Calculated properties

Compound & System & Theory & Remark & Energy relative to the polar Pca21 phase [meV per formula unit] \\
\hline
Fe-doped antipolar orthorhombic Pbca Hf$_{0.5}$Zr$_{0.5}$O$_2$ with 6.25% Fe on the cation sites and 1.56% charge-compensating O vacancies on the O sites & relaxed lattice parameters and positions (zero stress), one Hf$_{15}$Zr$_{15}$Fe$_2$O$_{63}$ SQS, no configurational averaging & HSE06 on r²SCAN+rVV10 geometries & not checked against measurements & -2.7 \\
antipolar orthorhombic ZrO$_2$ (Pbca) with 6.25 cat.% Y, 3.12 cat.% Ge and charge-compensating oxygen vacancies (1.56% of O sites) & relaxed lattice parameters and positions (zero stress), one Zr$_{29}$Y$_2$GeO$_{63}$ SQS, no configurational averaging & DFT (r2SCAN) & not checked against measurements & -2.8 \\
monoclinic (P21/c) ZrO2 with La on 6.25% of the cation sites and Ta on 6.25% of the cation sites & stress-free, one quasi-random Zr28La2Ta2O64 cell & HSE06 on r²SCAN+rVV10 geometries & not checked against measurements & -41.9 \\
Hf$_{0.5}$Zr$_{0.5}$O$_2$ + 6.25 at.% Al + 6.25 at.% Ta (cation basis), orthorhombic Pbca, antipolar & relaxed lattice parameters and positions (zero stress), one Hf$_{14}$Zr$_{14}$Al$_2$Ta$_2$O$_{64}$ SQS, no configurational averaging & DFT (r2SCAN) & not checked against measurements & 10.7 \\
non-polar Pbcn phase of Hf$_{0.5}$Zr$_{0.5}$O$_2$ with 12.5% of the cations replaced by Bi and 3.12% of the O sites vacant for charge compensation & relaxed lattice parameters and positions (zero stress), one Hf$_{14}$Zr$_{14}$Bi$_4$O$_{62}$ SQS, no configurational averaging & HSE06 on r²SCAN+rVV10 geometries & not checked against measurements & 4.2 \\
Ge-doped monoclinic Hf$_{0.5}$Zr$_{0.5}$O$_2$ (P21/c) with 18.8% of cation sites substituted & relaxed lattice parameters and positions (zero stress), one Hf$_{13}$Zr$_{13}$Ge$_6$O$_{64}$ SQS, no configurational averaging & DFT (LDA) & not checked against measurements; the polar phase is strongly distorted; the monoclinic phase is strongly distorted & -36.0 \\
Ta-substituted HfO$_2$ in the antipolar orthorhombic Pbca structure with 12.5% dopant and 3.12% compensating vacancies, both on the cation sublattice & relaxed lattice parameters and positions (zero stress), one Hf$_{27}$Ta$_4$O$_{64}$ SQS, no configurational averaging & DFT-PBEsol & not checked against measurements & -18.0 \\
Ga/Nb co-doped tetragonal Hf$_{0.5}$Zr$_{0.5}$O$_2$ (P42/nmc) with 12.5% Ga and 12.5% Nb on the cation sites & relaxed lattice parameters and positions (zero stress), one Hf$_{12}$Zr$_{12}$Ga$_4$Nb$_4$O$_{64}$ SQS, no configurational averaging & DFT (r2SCAN) & the same calculation in r2SCAN+rVV10 missed its lab check; the tetragonal cell is distorted, and is tetragonal only on average & -16.7 \\
non-polar orthorhombic (Pbcn) HfO2 with Al on 12.5% of the cation sites and compensating vacancies on 3.12% of the O sites, with the dopants clustered on neighbouring sites & stress-free, Hf28Al4O62 cell & r²SCAN+rVV10 & not checked against measurements & 36.7 \\
antipolar orthorhombic (Pbca) HfO2 with Al on 6.25% of the cation sites and compensating vacancies on 1.56% of the O sites, with the dopants filling adjacent cation planes in turn, normal to the polar phase's b axis & fully relaxed Hf$_{30}$Al$_2$O$_{63}$ supercell & HSE06 on r²SCAN+rVV10 geometries & not checked against measurements & 8.6 \\
In,Ta:HfO$_2$, orthorhombic Pbcn, 12.5% In + 12.5% Ta on cation sites & relaxed lattice parameters and positions (zero stress), one Hf$_{24}$In$_4$Ta$_4$O$_{64}$ SQS, no configurational averaging & r²SCAN+rVV10 & not checked against measurements & 23.2 \\
Ce-doped t-Hf$_{0.25}$Zr$_{0.75}$O$_2$ (P42/nmc, 6.25% Ce on cation sites) & relaxed lattice parameters and positions (zero stress), one Zr$_{23}$Hf$_7$Ce$_2$O$_{64}$ SQS, no configurational averaging & r²SCAN+rVV10 & this method missed its lab check & 27.8 \\
tetragonal (P42/nmc) ZrO2 with Sc on 3.12% of the cation sites and F on 1.56% of the anion sites & stress-free, one quasi-random Zr31ScO63F cell & r²SCAN+rVV10 & this method missed its lab check & 32.2 \\
Ti-doped monoclinic HfO$_2$ (P21/c) with 3.12% of cation sites substituted & relaxed lattice parameters and positions (zero stress), one Hf$_{31}$TiO$_{64}$ SQS, no configurational averaging & DFT (r2SCAN) & not checked against measurements & -63.4 \\
tellurium-doped Hf$_{0.5}$Zr$_{0.5}$O$_2$, antipolar orthorhombic phase (Pbca), dopant concentration 3.12% of cation sites & relaxed lattice parameters and positions (zero stress), one Zr$_{16}$Hf$_{15}$TeO$_{64}$ SQS, no configurational averaging & r²SCAN+rVV10 & not checked against measurements & -11.6 \\
co-substituted orthorhombic HfO$_2$ (space group Pbcn, No. 60) with 3.12% Al occupancy of the cation sites and 1.56% F occupancy of the anion sites & relaxed lattice parameters and positions (zero stress), one Hf$_{31}$AlO$_{63}$F SQS, no configurational averaging & DFT (r2SCAN) & not checked against measurements & 9.7 \\